Calculated properties

Crystal  Space group  Case  Functional  Remark  Result
Hf2ZrTiSe8  P3m1  neutral vacant selenium site (Va_Se) (site 4 of 8), cell size N_atoms = 36  rVV10  -  mean density of states in a window of roughly ±0.4 eV centred on E_F 0.416 states/eV per atom
BaCa2Mg  P4mm  (110) surface, 5.8 Å film  optPBE-vdW  doubtful: it includes the strain energy of another functional's geometry  surface energy γ 0.5 J/m²
LaLuTa2O8  P2  hafnium-on-tantalum substitution (Hf_Ta) (site 2 of 2), 1 out of 4  BLYP  -  net spin magnetisation per cell 0.958 μ_B; maximum local spin moment 0.298 μ_B
MgCdZnO3  P63mc  neutral zinc-on-magnesium antisite defect (Zn_Mg), cell size N_atoms = 48  RS-DDH  -  calculated largest E_g near the Fermi energy 2.638 eV; calculated E_gap (HOMO-LUMO) 2.638 eV
IrCu2  P-3m1  (0001) surface, 18.8 Å film  WC  -  work function Φ 5.2 eV
Hf7CrZn4N4  Cm  -  MACE-MPA-0 (machine-learned potential)  -  modulus of rigidity (Hill average) 67.75 GPa; isotropic Young's modulus in the Voigt–Reuss–Hill (VRH) scheme 172.3 GPa; maximum phonon frequency at Γ (simulation cell) 397.0 1/cm; E_mix (ref. Cr2ZnN and Hf2ZnN, both P63/mmc) 22.03 meV per atom; Poisson's ratio (Voigt–Reuss–Hill average) 0.271; longitudinal wave velocity of the polycrystalline aggregate 4.410 km/s
RbFeS2  Immm  manganese-on-iron substitution (Mn_Fe), 1 out of 8  PET-OMat-S (machine-learned potential)  -  energy of substitution -0.6 eV
NbW2Mo  Fm-3m  (110) surface, 11.2 Å film  SOGGA  doubtful: it includes the strain energy of another functional's geometry  surface energy γ 3.4 J/m²
WMoSe2Te2  Cm  -  rVV10  -  electron effective mass m* 0.61 mₑ
Mg2Ga  P-62m  Pb substituting for Mg (13-fold site), 1 in 18  HSE06  doubtful  mean density of states in a window of roughly ±0.4 eV centred on E_F 0.283 states/eV per atom
cinnabar (mercury sulfide)  P3221  tungsten-on-mercury substitution (W_Hg), 1 out of 12  r2SCAN+SOC  -  net spin magnetisation per cell 2.036 μ_B; maximum local spin moment 1.520 μ_B; maximum absolute m_orb over all atomic sites 0.103 μ_B
BaFeS2O8  P-3  neutral vacant sulfur site (Va_S), 36-atom supercell, referenced to the pure elements  HSE06  doubtful: it includes the strain energy of another functional's geometry  E_form 11.1 eV